Simulation summary

At the r2SCAN level, PrHo3S6 (space group P21/m) (at 300 K) shows a phonon frequency below which 50% of the heat is carried of 43 cm-1 and a phonon frequency below which 90% of the heat is carried of 102 cm-1. At the r2SCAN level, dysprosium arsenate (space group I41/amd, #141) (at 600 K) shows a phonon frequency below which 50% of the heat is carried of 65 cm-1 and a phonon frequency below which 90% of the heat is carried of 170 cm-1. At the r2SCAN+rVV10 level, CsEr6CI12 (space group R-3) (at 300 K) shows a phonon frequency below which 50% of the heat is carried of 21 cm-1 and a phonon frequency below which 90% of the heat is carried of 58 cm-1. According to r2SCAN, silicon (at 600 K) has a phonon frequency below which 50% of the heat is carried of 107 cm-1 and a phonon frequency below which 90% of the heat is carried of 246 cm-1. According to r2SCAN+rVV10, Hg2SnSiAs4 (space group I-4) (at 300 K) has a phonon frequency below which 50% of the heat is carried of 32 cm-1 and a phonon frequency below which 90% of the heat is carried of 91 cm-1. According to r2SCAN, Ca4Al2Si2O11 (space group C2, #5) (at 600 K) has a phonon frequency below which 50% of the heat is carried of 102 cm-1 and a phonon frequency below which 90% of the heat is carried of 504 cm-1. According to r2SCAN, Sm2US5 (samarium uranium sulfide) (space group Pnma, #62) (at 600 K) has a phonon frequency below which 50% of the heat is carried of 39 cm-1 and a phonon frequency below which 90% of the heat is carried of 102 cm-1. At the r2SCAN level, tetragonal spinel lithium zinc niobate (space group P4322, #95) (at 300 K) shows a phonon frequency below which 50% of the heat is carried of 51 cm-1 and a phonon frequency below which 90% of the heat is carried of 96 cm-1. According to r2SCAN+rVV10, 2H-lanthanum dibromide (space group P63/mmc, #194) (at 300 K) has a phonon frequency below which 50% of the heat is carried of 41 cm-1 and a phonon frequency below which 90% of the heat is carried of 87 cm-1. At the r2SCAN level, Ga8As7N (space group F-43m, #216) (at 300 K) shows a phonon frequency below which 50% of the heat is carried of 54 cm-1 and a phonon frequency below which 90% of the heat is carried of 102 cm-1. According to r2SCAN+rVV10, CrPSe2S2 (space group C2/m, #12) (at 600 K) has a phonon frequency below which 50% of the heat is carried of 42 cm-1 and a phonon frequency below which 90% of the heat is carried of 83 cm-1. According to r2SCAN, BGGS (space group P1, #1) (at 600 K) has a phonon frequency below which 50% of the heat is carried of 32 cm-1 and a phonon frequency below which 90% of the heat is carried of 159 cm-1. At the r2SCAN+U level, ZnGaCrO4 (zinc gallium chromium oxide) (space group Imma, #74) (at 300 K) shows a phonon frequency below which 50% of the heat is carried of 69 cm-1 and a phonon frequency below which 90% of the heat is carried of 172 cm-1. According to r2SCAN, ZnMoO4 (space group P2/c) (at 300 K) has a phonon frequency below which 50% of the heat is carried of 83 cm-1 and a phonon frequency below which 90% of the heat is carried of 342 cm-1. At the r2SCAN level, cadmium pyroantimonate (space group Fd-3m, #227) (at 600 K) shows a phonon frequency below which 50% of the heat is carried of 54 cm-1 and a phonon frequency below which 90% of the heat is carried of 305 cm-1. According to r2SCAN, rhombohedral Lu6UO12 (at 600 K) has a phonon frequency below which 50% of the heat is carried of 42 cm-1 and a phonon frequency below which 90% of the heat is carried of 156 cm-1.